Calculated properties

| Crystal | Space group | Functional | Direction-averaged optical dielectric constant |
|---|---|---|---|
| KAlF4 (potassium tetrafluoroaluminate) | I-4m2 | DFT (PBE) | 1.820 |